When the etch step CH3F(g) → CH3 (on 1 Al) + F (on 1 Al) (CH3F breaking its C-F bond) on bare aluminum (111) facet (cell area 1.10 nm²) is calculated with r²SCAN+rVV10, the F-C distance at the transition state (a bond that the reaction breaks) is 1.80 Å and the lower bound on the transition state's imaginary frequency is 718 cm-1. When the etch step CH3F(g) → CH3 (on 1 Ta) + F (on 1 Ta) (CH3F breaking its C-F bond) on bare cubic TaN(100), distorted (cell area 1.54 nm²) is calculated with r²SCAN+rVV10 (remark: its electronic state is in doubt; the ideal slab's distortion is peculiar to this cell), the F-C distance at the transition state (a bond that the reaction breaks) is 1.76 Å and the lower bound on the transition state's imaginary frequency is 765 cm-1. When the etch step CHF3(g) → CHF2 (on 1 As) + F (on 1 Ga) (CHF3 breaking its C-F bond) on clean GaAs(110) surface (in-plane cell area of 1.35 nm²) is calculated with r²SCAN+rVV10, the F-C distance at the transition state (a bond that the reaction breaks) is 1.93 Å and the lower bound on the transition state's imaginary frequency is 533 cm-1.